DFT results

Crystal	Case	Theory	Bond length averaged over the stretching bonds [Å]
(101) surface of α-cristobalite SiO2 with 4.9 Q³ silanols/nm²	band of the O-H stretch of weakly hydrogen-bonded OH bonded to Si (one mode per cell) at the reacting site before the step O-H* + RuCp2 → O-Ru(C5H5)* + CpH, in-plane cell area of 1.6 nm²	GGA-PBEsol	0.985